Calculated properties

Q: What does DFT (LDA) give for the (111) surface of Co (space group Fm-3m) (6.0 Å film)?
A: The electronic DOS in a window of about ±0.2 eV centered on the Fermi energy is 1.311 states/eV per atom, the spin polarisation near the Fermi level is -75.38 %, the largest local spin magnetic moment μ_spin is 1.688 Bohr magnetons, the magnetocrystalline anisotropy per atom (positive favours an easy axis over an easy plane) is 0.160 meV/atom, the areal magnetocrystalline anisotropy energy density of the film (easy axis positive) is 1.516 mJ/m² and the atomic orbital magnetic moment (most magnetic element) is 0.057 Bohr magnetons.

Task: estimate the DFT-PBEsol result for a (10-10) slab of hexagonal Ce1 In1 Pt1 (space group P-62m) (thickness t = 6.5 Å).
Answer: electronic DOS in a window of about ±0.2 eV centered on the Fermi energy 4.093 states/eV per atom

Task: estimate the r2SCAN+SOC result for tetragonal Ru1 Ta3 W2 (space group P4/mmm).
Answer: electronic DOS in a window of about ±0.2 eV centered on the Fermi energy 0.464 states/eV per atom

Task: estimate the DFT (r2SCAN) result for a (100)-oriented film of Pd2 Si2 Sr1 (roughly 8 angstroms thick).
Answer: electronic DOS in a window of about ±0.2 eV centered on the Fermi energy 0.578 states/eV per atom

Task: estimate the HSEsol result for a (110) slab of tetragonal Hf2 Ir1 Ta1 (space group P4/mmm) (thickness t = 6.9 Å) (remark: doubtful).
Answer: electronic DOS in a window of about ±0.2 eV centered on the Fermi energy 0.942 states/eV per atom

Q: What does DFT (r2SCAN) give for a (001)-oriented film of In2 Se1 (roughly 9 angstroms thick)?
A: The electronic DOS in a window of about ±0.2 eV centered on the Fermi energy is 0.378 states/eV per atom.

Q: What does optB88-vdW give for orthorhombic C1 P1 Ru2 Y1 (space group Cmcm)?
A: The electronic DOS in a window of about ±0.2 eV centered on the Fermi energy is 0.328 states/eV per atom.

Q: What does DFT-PBEsol give for a (110) slab of tetragonal Ir4 Ni5 (space group I4/mmm) (thickness t = 16.5 Å)?
A: The electronic DOS in a window of about ±0.2 eV centered on the Fermi energy is 1.613 states/eV per atom.

Q: What does optB88-vdW give for the (100) surface of Rh3GeBi2 (space group Cmc21) (11.6 Å film)?
A: The electronic DOS in a window of about ±0.2 eV centered on the Fermi energy is 0.683 states/eV per atom.

Task: estimate the DFT-PBEsol result for a (110) slab of tetragonal Sn1 V2 (space group I4/mmm) (thickness t = 6.9 Å).
Answer: electronic DOS in a window of about ±0.2 eV centered on the Fermi energy 1.415 states/eV per atom

Q: What does DFT (r2SCAN) give for the (11-20) surface of Co2PdNi4 (space group R3m) (5.0 Å film)?
A: The electronic DOS in a window of about ±0.2 eV centered on the Fermi energy is 1.021 states/eV per atom, the spin polarisation near the Fermi level is -64.66 % and the largest local spin magnetic moment μ_spin is 2.053 Bohr magnetons.

Task: estimate the DFT-PBEsol result for a (110) slab of cubic Co1 Ge1 Sn1 (space group F-43m) (thickness t = 14.5 Å) (remark: doubtful: the k-mesh, or the interpolation on it, may be too coarse).
Answer: electronic DOS in a window of about ±0.2 eV centered on the Fermi energy 0.608 states/eV per atom

Task: estimate the DFT-PBEsol result for tetragonal Eu1 Sn2 Zn2 (space group P4/nmm).
Answer: electronic DOS in a window of about ±0.2 eV centered on the Fermi energy 0.340 states/eV per atom, spin polarisation near the Fermi level 30.99 % and largest local spin magnetic moment μ_spin 6.889 Bohr magnetons

Task: estimate the r2SCAN+SOC result for the (0001) surface of RhPt2Ga2 (space group P-3m1) (10.4 Å film) (remark: doubtful).
Answer: electronic DOS in a window of about ±0.2 eV centered on the Fermi energy 0.396 states/eV per atom

Task: estimate the DFT (LDA) result for a (10-10) slab of trigonal Bi1 La3 Se2 (space group P-3m1) (thickness t = 3.8 Å) (remark: doubtful).
Answer: electronic DOS in a window of about ±0.2 eV centered on the Fermi energy 0.298 states/eV per atom

Q: What does DFT-PBEsol give for tetragonal Al5 Cu1 Ni4 (space group P4/mmm)?
A: The electronic DOS in a window of about ±0.2 eV centered on the Fermi energy is 0.372 states/eV per atom, the Hill-averaged shear modulus G_H is 72.25 GPa, the modulus of elasticity (Hill average) is 189.2 GPa, the C11 is 207.3 GPa, the C12 is 143.1 GPa and the C13 is 144.2 GPa.

Task: estimate the rMS-RPBEl result for a (110) slab of tetragonal Co1 Fe2 Mn1 Pt2 (space group P4mm) (thickness t = 7.4 Å) (remark: doubtful).
Answer: electronic DOS in a window of about ±0.2 eV centered on the Fermi energy 0.869 states/eV per atom, spin polarisation near the Fermi level -33.62 % and largest local spin magnetic moment μ_spin 3.687 Bohr magnetons

Q: What does OFR2 give for orthorhombic Au4 Mg1 Ti1 (space group Cmmm)?
A: The electronic DOS in a window of about ±0.2 eV centered on the Fermi energy is 0.371 states/eV per atom.

Q: What does DFT (r2SCAN) give for the (100) surface of Zr2Mo3Ge4 (space group P21/c) (12.8 Å film)?
A: The electronic DOS in a window of about ±0.2 eV centered on the Fermi energy is 0.637 states/eV per atom.

Q: What does r2SCAN+SOC give for tetragonal Nb5 Ta4 (space group I4/mmm)?
A: The electronic DOS in a window of about ±0.2 eV centered on the Fermi energy is 1.365 states/eV per atom.

Q: What does HISS give for a (11-20) slab of hexagonal ordered Nb2CSi0.5Ge0.5 (space group P-6m2) (thickness t = 8.0 Å)?
A: The electronic DOS in a window of about ±0.2 eV centered on the Fermi energy is 0.317 states/eV per atom.

Q: What does WC give for the (100) surface of YPd2Si2 (space group I4/mmm) (12.3 Å film)?
A: The electronic DOS in a window of about ±0.2 eV centered on the Fermi energy is 0.624 states/eV per atom.

Task: estimate the r2SCAN+SOC result for tetragonal Au2 Nb1 (space group I4/mmm) (remark: doubtful).
Answer: electronic DOS in a window of about ±0.2 eV centered on the Fermi energy 0.578 states/eV per atom and avg. Fermi velocity v_F 6.967 10⁵ m/s

Task: estimate the DFT (LDA) result for a (0001) slab of rhombohedral Al2 Co1 Fe4 (space group R-3m) (thickness t = 5.8 Å).
Answer: electronic DOS in a window of about ±0.2 eV centered on the Fermi energy 0.905 states/eV per atom, spin polarisation near the Fermi level -10.24 % and largest local spin magnetic moment μ_spin 2.453 Bohr magnetons